DFT results

formula & space group & functional & remark & energy relative to the R-3m ordering with 43% unlike pairs [meV/atom] \\
\hline
Pb₄Sn₃Se₇ & No. 160 & PBE & doubtful: it includes the strain energy of another functional's geometry & -0.643 \\